(101)-oriented alpha-cristobalite SiO2 with 4.9 Q3 Si-OH surface sites per nm², gain peak (mostly the Si-H stretch of SiH2 bonded to two O; the higher in wavenumber of 2 such) in the infrared difference spectrum (after less before, reacting groups only, field normal to the surface, 20 cm-1 line width) of the step O-SiH3* + H2O → O-SiH2(OH)* + H2 (earlier: SiH3(NiPr2) binds at O-H and loses NiPr2 as HNiPr2), 1.6 nm² cell; r2SCAN+rVV10 (remark: not checked against measurements; the product may have lower forms); per-cell gain in infrared absorption intensity, given as that of one equally tall line: 19 km/mol
clean 2×1-reconstructed Si(001) surface, gain peak (mostly the Sb-H stretch of SbH2 bonded to Si; the lower in wavenumber of 2 such) in the infrared difference spectrum (after less before, reacting groups only, field normal to the surface, 20 cm-1 line width) of the step SbH3(g) → SbH2* + H* (at the two atoms of one dimer (bare Si and bare Si)), 2.4 nm² cell; r2SCAN+rVV10 (remark: not checked against measurements; this method's intensities are noisy on Si and Ge, and weak ones by twofold or more; the product may have lower forms); per-cell gain in infrared absorption intensity, given as that of one equally tall line: 1.1 km/mol